Computed values

compound, case, functional, remark, result
bond-breaking step Si(CH3)2(CHCH2)* → Si(CH3)2* + CH2CH* on η2-CuAl(001) (b < c < a) terminated in Al/Cu, -, r2SCAN+rVV10//rev-vdW-DF2, the same calculation in rev-vdW-DF2 missed its lab check, Ea from the adsorbed reactant 1.62 eV
bare rutile SnO2(110), "ordered monolayer of the amine C8H19N (R-NH2 → RNH2*, R = octyl), 4.66 molecules per nm², 2 per cell", rev-vdW-DF2, not checked against measurements; sensitive to the slab's thickness; not every molecule is bonded to the surface, "monolayer formation energy per molecule from the uncoated substrate and the vapor (negative values favorable) -1.87 eV; areal reaction energy ΔE/A (uncoated surface and gas as reference, ΔE < 0 favorable) -8.7 eV/nm²"
"Si(100)-(2×1) dimer rows capped with one Cl per dimer atom, 3.4 Cl per nm² swapped for F", "one impact of a neutral 25 eV Ar atom, perpendicular incidence, target point 0.1 Å from the highest Si, line 0.58 Å from F lying 1.5 Å above the top and 0.10 Å from Si lying at the top, substrate at 0 K", PBEsol on r2SCAN geometries, "not checked against measurements; one trajectory, not a mean", "net impact-induced energy change after slab relaxation, counting departed species at rest and taking the unimpacted slab plus free projectile as zero 3.01 eV"
uncovered (111) face of iridium, "band of the antisymmetric deformation of GeH3 bonded to Ir (2 modes per cell) at the reacting site after the step GeH4 → GeH3* + H*, 1.0 nm² per periodic cell", r2SCAN+rVV10, such values missed their lab check in r2SCAN+rVV10; the product may have lower forms, intensity-weighted ⟨ν̃_harm⟩ 859 cm^-1; vibrational wavenumber in the harmonic approximation with hydrogen exchanged for deuterium 611 cm^-1
Sn on Si's site near the interface of SiO2 on Si0.75Ge0.25(001) strained to Si, "distance to interface 1 = 1.1 Å, in a-SiO2, O coordination number 4", DFT-HSE06, one site in one model, "net spin moment, q = 0 0.00 μ_B; shortest bond length of the Sn atom, to O, charge state 0 1.956 Å; q_IAO(Sn), charge state 0 1.36 e"
monoclinic ZrO2, "nearest-neighbor V(O)–Ta(Zr) pair, charge 0, spin 1/2, on the O site with 4 Zr at a mean 2.21 Å, about C1 symmetry, nucleus: O with 1 Ta at 2.04 Å and 2 Zr at 2.07 to 2.15 Å, 2.04 Å from the atom with the most spin", DFT-HSE06, -, ¹⁷O principal hyperfine coupling constant (smallest in magnitude) 4.99 MHz; ¹⁷O HFC principal value Aii (second largest in magnitude) 6.06 MHz; ¹⁷O HFC principal value Aii (greatest in magnitude) -8.43 MHz; core correction A1c to the ¹⁷O Fermi-contact hyperfine coupling 2.38 MHz
amorphous InZnO_x (In/Zn = 2/1), "O atom (bonded to 4 In; 2.72 Å from the defect) at interstitial H (charge +1; as a hydroxyl; nearest metals In at 2.6 Å, In at 2.6 Å, In at 2.9 Å, In at 3.4 Å and In at 3.5 Å)", DFT-r2SCAN, "not checked against measurements; a learned potential made the glass; without the cell's charged background, about 0.2 eV higher per unit of positive charge; with the core hole its sign may differ", "initial-state O 1s core-level binding energy shift relative to the O average in the defect-free film 0.22 eV; ΔEB(O 1s, initial state) with respect to the same site in the defect-free cell -0.01 eV"
amorphous SiO2 with 4.1 OH per nm², "band of the Si-O stretch of OH bonded to Si (the 2nd highest in wavenumber of 3 such; one mode per cell) at the reacting site after the step (O)2Hf(NEtMe)2* + H2O → (O)2Hf(NEtMe)(OH)* + HNEtMe (earlier: Hf(NEtMe)4 binds at O-H and loses NEtMe as HNEtMe, then the grafted group loses NEtMe as HNEtMe to another O-H), 1.5 nm² cell", DFT-PBEsol, "one small patch, and a learned potential made the glass; the product may have lower forms", mean length of the bonds involved in the stretch 1.602 Å